Calculated properties

Al2SiO5 [Pnnm], In substituting for Al (6-fold site), 1 in 8
functional: r²SCAN
substitution energy: 4.4 eV